compound, case, method, remark, Bader charge on the attacked P atom [e], Bader charge on the leaving O atom [e], net Bader charge on the reacting molecule's Cl [e], net atomic charge of the transferred H from Bader analysis [e]
borophosphosilicate glass with three B and two P to 14 Si (modelled as Si28B6P4O75), "reaction P-O + HCl → P-Cl + H-O of one molecule with one P-O bond, at one 1.56 Å bond picked for a low transition state, with the attacked P bonded to 4 O, and the leaving O to 1 P and 1 Si at an angle of 134° to the bond, in the product", r2SCAN+rVV10, the glass is a bond-switching model, 3.57, -1.48, -0.61, 0.66